When Y₃P₂Bi (P-3m1) is calculated with hybrid DFT (HSE06), the calculated band gap Eg is 0.00 eV.
We ran SevenNet-l3i5+D3(BJ) (machine-learned potential) on Cu₂NbVO₆ (R3) (-1.5% uniaxial strain along [0001]) and found that its E(ε) − E(0) is 0.875 meV/atom and its uniaxial stress (tension positive) is -1.749 GPa.
When Hf₄Mo (R-3m) (on the lattice of Ta4Mo) is calculated with DFT (PBEsol), the bulk modulus B0 is 206 GPa.
We ran PET-OMAD-S (machine-learned potential) on Ti2ZrSiGe5 (C2) and found that its polycrystalline shear modulus in the Voigt-Reuss-Hill approximation is 76.15 GPa, its Young's modulus (Voigt–Reuss–Hill average) is 187.8 GPa, its νH is 0.233, its longitudinal wave speed cL in a polycrystal is 5.730 km/s, its S-wave velocity of the polycrystalline material is 3.379 km/s and its Debye temperature ΘD from the average sound velocity is 442.4 K.
We ran DFT (PBEsol) on LaVO₃ (Imma) (on the lattice of LaCrO3) and found that its net magnetization is 0.00 Bohr magnetons per atom.
When HfScZn₄ (P6₃mc) is calculated with DFT (r2SCAN), the bulk modulus B0 is 106 GPa.
When NbPd₂Al (P6₃/mmc) is calculated with hybrid DFT (HSE06), the calculated band gap Eg is 0.00 eV.
We ran DFT (r2SCAN) on KHf₂PbO₆ (C2/c) and found that its volume per atom is 17.4 Å³ per atom.
When Ag₂HgSiS₃Te (Cm) (+1% biaxial strain in the (010) plane) is calculated with DFT (PBEsol), the E(ε) − E(0) is 1.290 meV/atom and the mean in-plane stress (negative in compression) is 0.896 GPa.
We ran PET-OMat-S (machine-learned potential) on Ta₄BC (P4/mbm) and found that its elastic stiffness c44 is 142.7 GPa, its νH is 0.248, its longitudinal wave speed cL in a polycrystal is 5.550 km/s, its S-wave velocity of the polycrystalline material is 3.213 km/s and its Debye temperature ΘD from the average sound velocity is 446.3 K.
We ran r2SCAN+rVV10 on Ni₂AuAl₄ (R-3m) and found that its volume per atom is 15.5 Å³ per atom.
We ran rVV10 on C₂N₂O₆S₂ (C2/c) (at 1.5 GPa) (remark: doubtful) and found that its direction-averaged hole mass mh (harmonic mean) is 6.482 m_0.